Calculated properties

crystal	symmetry	system	functional	remark	²⁷Al isotropic hyperfine coupling constant [MHz]	²⁷Al dipolar hyperfine coupling b (A∥ = a_iso + 2b) [MHz]
wurtzite AlN	P6_3mc, no. 186	Zr_Al-Sc_Al pair, charge -1, spin 1, about Cs symmetry, nucleus: Al with 4 N at 1.80 to 1.91 Å, 3.2 Å from the atom with the most spin, mean of 2 alike	r²SCAN on HSE06 geometries	the isotropic part lacks core polarization	12.5	0.76